crystal  space group  system  theory  result
phenacite-type germanium nitride  -  -  GGA-PBE  computed direct band gap 2.026 eV
RuPBr  P-6m2  at 1.5 GPa  DFT-LDA  D(E) averaged from about 0.2 eV below to about 0.2 eV above EF 1.053 states/eV per atom; spin polarisation near the Fermi level -15.78 %; maximum local spin moment 1.330 Bohr magnetons